Simulation summary

| Compound | System | Functional | Remark | Arrhenius Ea,fwd at 250 °C [eV] | log10 of the forward pre-exponential factor (in s⁻¹) at 250 °C | lg(k_forward/s⁻¹) at 250 °C | log10 of the backward rate constant (s⁻¹) at 250 °C |
|---|---|---|---|---|---|---|---|
| a-Al₂O₃ with an OH site density of 7.2 sites/nm² | reaction CH3S* + H* → MeSH at a full inhibitor layer of methanethiol (bound by MeSH + OH* → CH3S* + H2O; 4.5 per nm²), 1.11 nm² cell | transition-state theory on r²SCAN+rVV10 | this method missed its lab check on layers' densities and losses; an unconfirmed saddle; one patch of a glass that a learned potential made; the slab has a lower form; with estimated vibrations | 1.01 | 13.5 | 3.7 | 10.8 |